First-principles data

compound  case  method  remark  A_iso(¹¹⁵In) [MHz]  A_min(¹¹⁵In) (hyperfine principal value of smallest magnitude) [MHz]  second-strongest principal hyperfine coupling to the indium-115 nucleus [MHz]  ¹¹⁵In hyperfine coupling tensor principal component (largest in magnitude) [MHz]
low-density amorphous InGaZnO₄ (5.53 g/cm³)  In atom (neighbours O at 2.05, 2.18, 2.20 and 2.31 Å; nearest metal Zn at 3.04 Å; 1.93 Å from the defect) with the most spin in its sphere at an O vacancy with one H 2.4 Å away (charge 0; as H on metal; the missing O was bonded to 2 In and 1 Zn; the metals nearest to the vacant site are In at 1.9 Å, In at 2.3 Å, Zn at 2.4 Å, In at 3.2 Å and Zn at 3.3 Å)  LAK on r²SCAN geometries  not checked against measurements; a learned potential made the glass; the isotropic part lacks core polarization; this form is never the stable one in HSE06  4827  4718  4719  5045